First-principles data

compound, space group, case, theory, remark, result
amorphous In-Ga-Zn-O (In:Ga:Zn = 1:1:4), -, "O atom (neighbours Zn at 1.93 Å (which has 4 O), Zn at 1.95 Å (4 O), Zn at 1.99 Å (4 O), Zn at 2.03 Å (3 O); 2.96 Å from the defect) at an O vacancy (charge 0; the missing O was bonded to 1 In, 1 Ga and 1 Zn; nearest metals In at 1.1 Å, Zn at 1.8 Å, Ga at 2.9 Å, Zn at 3.1 Å and Zn at 3.3 Å)", LAK with a full core hole on r2SCAN geometries, such values missed their lab check; a learned potential made the glass, O K-edge absorption onset shift relative to the same atom without the defect -0.32 eV; O K-edge XAS spectral centroid relative to that of the same atom in the absence of the defect -0.04 eV
"GaN (0001) growth surface, 2×2, with N adatoms and H surface coverage", -, "reaction B(C2H5)3(g) + H* → B(C2H5)2* + C2H6(g) (exchange with a surface group; the molecule's C atom bonds to the surface group's H atom, and the rest of the molecule stays on the surface) at a surface N adatom, in-plane supercell area 1.05 nm²", transition-state theory on ωB97M-V//r2SCAN+rVV10, not checked against measurements; a higher saddle may lie on the way, common logarithm of the rate constant in s⁻¹ for going from an intermediate over the barrier at 700 °C 4.0; common logarithm of the rate constant in s⁻¹ for going from an intermediate over the barrier at 900 °C 5.6; common logarithm of the rate constant in s⁻¹ for going from an intermediate over the barrier at 1100 °C 6.7
Zr + Rh system (two neutral atoms in free space), -, "lowest state found, E_int/Vnn, with Vnn the nuclear repulsion energy", scalar-relativistic r2SCAN, not checked against measurements, screening function at r = 0.3 Å 0.124; screening function at r = 0.35 Å 0.0984; screening function at r = 0.4 Å 0.0794; screening function at r = 0.45 Å 0.0627; screening function at r = 0.5 Å 0.0503; screening function at r = 0.6 Å 0.0341
YPd₂Si, Pnma, a > b > c setting, DFT-r2SCAN, -, cell length a 7.338 angstrom; b 6.931 angstrom; c 5.510 angstrom
"Si₀.₅Ge₀.₅(100)-(2×1) surface, each dimer atom capped by one Cl", -, "etch step (*Si)2GeCl2 + Cl(g) → (*Si)GeCl3 + *Si• (Cl• breaking the Ge-Si back bond, from the Ge side; once the site has reacted with 1 Cl2), site with one Ge atom initially bonded to two Cl (2.14, 2.24 Å) and two Si (2.37, 2.46 Å), 1.22 nm² surface cell", RPBE//r2SCAN+rVV10, r2SCAN+rVV10 missed its lab check on barriers; includes the strain of a crowded layer; its electronic state is in doubt; one random arrangement of the alloy; semilocal DFT tends to lower or remove radicals' barriers; the etchant has already bound at the start; the path was followed in a higher electronic state; the saddle may be that of another motion; without the halogen atom's spin-orbit coupling, apparent activation barrier relative to the separated reactants -0.76 eV
Mo(110)/a-Al₂O₃/Mo(110), -, O atom (bonded to 2 Al at 1.70 to 1.80 Å and 1 Mo at 2.37 Å; 2.4 Å into the amorphous Al2O3 from the electrode's outer plane) in a stack, r2SCAN ΔSCF, "atoms' shifts narrowly missed their lab check; one small model of the interface; the stack has a lower, rebuilt form; the oxide's binding energies are probably too high", "XPS binding energy of O 1s with respect to the Fermi level, calibrated to a single experimental line 530.72 eV"
clean TiN (100) facet, -, "reaction C2H3O2* → CH3* + CO2 at a full inhibitor layer of acetic acid (bound by AcOH → C2H3O2* + ½ H2; 5.6 per nm²), in-plane cell area 1.78 nm²", rev-vdW-DF2//r2SCAN+rVV10, r2SCAN+rVV10 missed its lab check on layers' densities and losses; a higher saddle may lie on the way, energy barrier to reaction 2.53 eV
amorphous Ga₂O₃ (a-Ga₂O₃), -, "Ga atom (neighbours O at 1.86, 1.86 and 1.92 Å; nearest metal Ga at 2.76 Å; 2.95 Å from the defect) with the most spin in its sphere at an O vacancy holding one H (charge 0; as H on metal; the missing O was bonded to 3 Ga; nearest metals Ga at 1.9 Å, Ga at 2.0 Å, Ga at 3.0 Å, Ga at 3.0 Å and Ga at 3.0 Å)", DFT-r2SCAN, a learned potential made the glass; this form is never the stable one in HSE06, s-channel spin population in the atom's projector augmented-wave sphere 0.170 electrons; p-electron spin moment of the atom within its PAW sphere 0.115 electrons; l = 2 spin population in the atom's PAW augmentation sphere 0.005 electrons
a-Al₂O₃ slab with 7.2 surface OH per nm², -, "1,3-dimethylimidazol-2-ylidene adsorbed, in-plane cell area 1.11 nm²", rev-vdW-DF2//r2SCAN+rVV10, not checked against measurements; one patch of a glass that a learned potential made; the slab has a lower form, molecular ΔE_ads (negative for binding) -1.80 eV
amorphous InZnO_x (In/Zn = 5/1), -, "O atom (bonded to 3 In; 3.81 Å from the defect) at an O vacancy holding one H (charge +1; as H on metal; the missing O was bonded to 4 In; nearest metals In at 2.2 Å, In at 2.3 Å, In at 2.5 Å, In at 2.7 Å and Zn at 2.9 Å)", DFT-r2SCAN, such values missed their lab check; a learned potential made the glass, ¹⁷O quadrupolar coupling constant C_Q 5.43 MHz; electric field gradient asymmetry parameter 0.35
"Ni(111) surface carrying 4.8 adsorbed hydrogen atoms per nm², with no termination before adsorption", -, "reaction H(g) → H(surface), 0.62 nm² slab cell", rev-vdW-DF2//r2SCAN+rVV10, r2SCAN+rVV10 missed its lab check; its electronic state is in doubt, mean ΔE_rxn from zero up to this coverage -2.97 eV
elementary step CH₃N(CH)CHCN(CH₃)CH₃* + * → CH₃N(CH)CHCN(CH₂)CH₃* + H* on Co(0001), -, -, harmonic transition-state theory on optB88-vdW//rev-vdW-DF2, the same calculation in rev-vdW-DF2 missed its lab check on barriers, log10 k_fwd (s⁻¹) at 200 °C 4.7; log10 k_fwd (s⁻¹) at 300 °C 6.2; log10 k_fwd (s⁻¹) at 400 °C 7.2; base-10 logarithm of the per-site reverse rate constant in s⁻¹ at 300 °C and unit coverages 5.1
"lone Sn adatom on a suspended 1H-MoS₂ sheet, one layer thick, with a 21.8° tilt boundary of pentagons and heptagons with S-S bonds", -, -, rev-vdW-DF2 on r2SCAN+rVV10 geometries, not checked against measurements; the top is a crossing of two electronic states; assumes that the spin changes freely, "permeation barrier across the sheet, referenced to the landing site 1.85 eV"
a free-standing (101) film of 6 cation layers cut from tetragonal (P42/nmc) ZrO2, -, "indexed on a 3.6 × 3.6 × 5.2 Å cell, bare, doped with 1 Al for Zr and 1 interstitial H per 45 Å² cell, dopants in the middle layers", r2SCAN+rVV10, not checked against measurements; the doped film is only metastable, "dopant solution energy (sources: corundum and H₂O, sink: monoclinic ZrO₂) 1.270 eV per Al; absolute change in vacuum-level offset upon doping 0.11 eV"
amorphous InGaZnO₄ (a-InGaZnO₄), -, "O atom (bonded to 3 In and 1 Zn; 3.75 Å from the defect) at interstitial H (charge -1; as H on metal; nearest metals In at 1.8 Å, In at 2.0 Å, Ga at 2.7 Å, Zn at 2.7 Å and Zn at 3.0 Å)", LAK on r2SCAN geometries, such values missed their lab check; a learned potential made the glass; usually not the lowest form at this charge; includes a lasting rearrangement of the glass, ¹⁷O quadrupolar coupling constant C_Q -1.68 MHz
bare W(110) slab, -, "C atom (in C5H5; bonded to H and 2 C, and to W of the surface; C-C 1.47 to 1.49 Å, C-surface W 2.14 Å; one of 2 alike) of the adsorbed product of the step RuCp2 → Ru(C5H5)* + C5H5*, 0.88 nm⁻² coverage", PBEsol ΔSCF on r2SCAN+rVV10 geometries, "its lab check passed, but had no case like this; the product may have lower forms", Fermi-referenced C 1s XPS binding energy calibrated to a single measured peak 283.79 eV